RPBE//rev-vdW-DF2 gives the reaction HCOOH* → HCOO* + H* on Mo(110) precovered with 6.2 O per nm² (1.12 nm² cell) (remark: the barrier may be too high, as the path starts above the reactants' lowest state) a reverse activation barrier from the separately adsorbed products of 1.36 eV and an energy of the transition state less that on the clean surface, both relative to the gas of 0.19 eV. r2SCAN predicts that W in an interstitial position in ferroelectric orthorhombic HfO2 (remark: the spin is unsure; a lower state may be missing) has a unpaired electrons (charge +6) of 0.0, a unpaired electrons (charge +5) of 1, a unpaired electrons (charge +4) of 2, a unpaired electrons (charge +3) of 3, a unpaired electrons (charge +2) of 0.0 and a unpaired electrons (charge +1) of 1. r2SCAN gives Cl on O's site in amorphous In-Ga-Zn oxide (In:Ga:Zn = 2:1:1) (mean over sites, Fermi level at the conduction band minimum, against ½Cl2 and ½O2) (remark: a learned potential made the glass; not checked against measurements; some of its traps are shallow in r2SCAN, and may ionise in a larger cell) a formation energy (charge -1) of 3.04 eV. r2SCAN predicts that single hydrogen atom at an oxygen vacancy site in amorphous In-Ga-Zn oxide, cation ratio In:Ga:Zn = 1:3:2 (charge: -1, H–Ga bond: 1.55 Å, nearest O to H: 2.48 Å) (remark: a learned potential made the glass; this method's wavenumbers just missed their lab check) has a highest harmonic wavenumber of H of 1915 cm-1 and a Bader charge of H of -0.40 e. r²SCAN+rVV10 with HSE06 band edges predicts that C replacing W in 2H-WSe2 has a lowest stable charge of -2 e. DD-r²SCAN predicts that interstitial Fe in α-quartz SiO2 (P3221) (net spin 3 μB at charge +1 and 4 μB at charge 0, in a metastable form at charge +1) (remark: the carrier changes its orbital on the way; one vibration describes it poorly; from an extrapolated curve; such barriers missed their lab check, and real ones can be far lower) has a Marcus capture barrier (electron capture at charge +1) of 0.02 eV and a Marcus capture barrier (hole capture at charge 0) of 1.61 eV. HSE06 gives a Zn–Zn defect pair (Zn(Ga)–Zn(Ga)) in InGaZnO4 (P2/m, No. 10) (Ga and Zn ordered in rows, charge 0, spin 1, about C2h symmetry, nucleus: In with 6 O at 2.15 to 2.21 Å, 4.62 Å from the atom with the most spin, mean of 4 alike) (remark: the isotropic part lacks core polarization) an isotropic ¹¹⁵In hyperfine coupling a of -6.71 MHz and an axial ¹¹⁵In hyperfine coupling b (A∥ = a + 2b) of 0.23 MHz. harmonic transition-state theory on RPBE//rev-vdW-DF2 predicts that SiBr3CH3* dissociation into SiBr2CH3* and Br* on the Si-terminated C49-TiSi2(021) surface (a < c < b) (remark: the reactant is unbound in this method, so this means little) has a log10 of the forward rate constant in s⁻¹ (200 °C) of 3.6, a log10 of the forward rate constant in s⁻¹ (300 °C) of 5.1 and a log10 of the forward rate constant in s⁻¹ (400 °C) of 6.2. r2SCAN gives O-site vacancy in 1:5 In:Ga amorphous oxide (cation atomic ratio) (structure 6, 180 atoms per cell, EF = EC, μ = ½E(O2)) (remark: a learned potential made the glass; not checked against measurements) a formation energy at the most stable site (charge 0) of 2.50 eV. HISS gives Fe_Ga with an additional H near the a-SiO2/a-InGaZnO4 interface, model 2 (depth in a-InGaZnO4 = 4.1 Å, relative to interface 1) (remark: one site in one model; shallow levels aren't counted) a stable charge with the Fermi level at the VBM of amorphous InGaZnO4 of 2 e and a stable charge with the Fermi level at the CBM of amorphous InGaZnO4 of 1 e. B2GP-PLYP-D3(BJ)//ωB97X-D3(BJ) gives the gas-phase dissociation SnH2(OMe) → SnH2 + OCH3 (remark: not checked against measurements) a bond dissociation energy at 0 K of 2.19 eV. transition-state theory on r²SCAN+rVV10 predicts that the reaction Si2H6(g) → SiH3* + SiH3* (dissociative adsorption) at the two atoms of one dimer (bare Ge and bare Ge) on otherwise H-terminated Ge(001)-(2×1) (2.56 nm² supercell) (remark: this method missed its lab check on barriers) has a log10 of the rate of crossing the barrier in s⁻¹ (from the gas at 1 Torr, per free site, 300 °C) of 1.6, a log10 of the rate of crossing the barrier in s⁻¹ (from the gas at 1 Torr, per free site, 400 °C) of 1.6, a log10 of the rate of crossing the barrier in s⁻¹ (from the gas at 1 Torr, per free site, 500 °C) of 1.6, a log10 of the rate constant of crossing the barrier in s⁻¹ (from the adsorbed state, 300 °C) of 8.7, a log10 of the rate constant of crossing the barrier in s⁻¹ (from the adsorbed state, 400 °C) of 9.1 and a log10 of the rate constant of crossing the barrier in s⁻¹ (from the adsorbed state, 500 °C) of 9.5.